First-principles data

InGaZnO4 [P2/m], Ga on Zn's site next to a vacancy of In, Ga and Zn ordered in rows, charge -1, spin 1/2, on the In site with 6 O at a mean 2.19 Å, about Cs symmetry by hybrid DFT (HSE06) -> net spin on all the Ga atoms 0.00 electrons, net spin on all the In atoms -0.01 electrons, net spin on all the O atoms 1.01 electrons, net spin on all the Zn atoms 0.01 electrons